Computed values

Crystal; Symmetry; Theory; V/N [Å3/atom]
TiTaAl₆; P4/mmm, tetragonal; EAM (force field); 17